InClF2 [Imma] was studied in r2SCAN+rVV10, where its V/N equals 16.8 Å³/atom.

Within DFT (PBEsol), MgF2 [P2/m, #10] is found to have a formation energy of -3.45 eV/atom. In the lab, MgF2 (sellaite, P42/mnm) shows a formation enthalpy of -1124.2 kJ/mol (298.15 K).